We ran LAK on r2SCAN geometries on a Ga atom (bonded to 4 O at 1.82 to 1.89 Å) in low-density amorphous InGaZnO4 (4.75 g/cm³) (defect-free, melt-quenched sample 7) (remark: such values missed their lab check; a learned potential made the glass; the sign means little, as η is near 1) and found that its quadrupole coupling C_Q of ⁷¹Ga is 12.9 MHz.